Simulation summary

When an O atom (bonded to 1 Al at 1.76 Å and 2 Zr at 2.00 to 2.39 Å; 2.1 Å from the defect's centre; 0.4 Å into the amorphous ZrO2 from the interface) at an O vacancy (charge +1; spin moment 1 μB; 0.5 Å into the amorphous Al2O3 from the interface) in a stack of amorphous ZrO2 on amorphous Al2O3 is calculated with HSE06 ΔSCF (remark: atoms' shifts narrowly missed their lab check; one small model of the interface; the mean of any spin-split line), the O 1s BE shift (reference: mean peak position inside the amorphous ZrO₂, defect absent) is 0.85 eV.

We ran r2SCAN ΔSCF on HSE06 geometries on an O atom (bonded to 4 Al at 1.77 to 2.14 Å; 2.0 Å from the defect's centre; 2.6 Å into the amorphous Al2O3 from the interface at the C face (000-1) of 4H-SiC) at an O vacancy (charge 0; 2.1 Å into the amorphous Al2O3 from the interface at the C face (000-1) of 4H-SiC) in a stack of Al₂O₃/4H-SiC(0001) stack (remark: atoms' shifts narrowly missed their lab check; one small model of the interface) and found that its ΔEB(O 1s) relative to the same atom in the defect-free system is 0.73 eV.